Crystal, Space group, Functional, Remark, Formation energy per atom [eV per atom]
Sr2RhAg, P4/mmm, DFT-PBEsol, -, -0.15
SrPt4Ag, F-43m, DFT-r2SCAN, -, -0.54
Ga3BP4, P-4m2, rSCAN, -, -0.35
ordered Mo0.5W0.5SeTe, P3m1, DFT-HSE06, doubtful: it includes the strain energy of another functional's geometry, -0.42
CaInLaGa, F-43m, PET-OMat-S (machine-learned potential), -, -0.49
TaWMo2N4, Pmm2, DFT-r2SCAN, -, -0.59
Sc3Bi2, R-3m, r2SCAN-L, -, -0.48
YScN2, R3m, DFT-PBEsol, -, -1.90
Ta2ZrN3, Ima2, DFT-r2SCAN, -, -1.50
InB3As2Sb2, P-4m2, DFT-PBEsol, -, 0.29
CsRbPdF4, Pmmm, DFT-HSE06, -, -2.31
WMo2S5Te, P3m1, rVV10, -, -0.77
ordered SrZn0.5Cd1.5GeSi, C2, r2SCAN+SOC, -, -0.31
TiRuAu2, P4/mmm, DFT-r2SCAN, -, -0.28
LaYSb2B2N2, P4mm, DFT-PBEsol, -, -0.41
La2PdAl6, P-3m1, DFT-PBEsol, -, -0.53